{"compound": "Heusler InMgNi₂", "system": "(331) facet, spin-restricted", "method": "r²SCAN", "surface energy [J/m²]": 1.40}
{"compound": "HfTa2B4", "space_group": "Immm", "system": "(015) surface", "method": "r²SCAN", "surface energy [J/m²]": 3.31}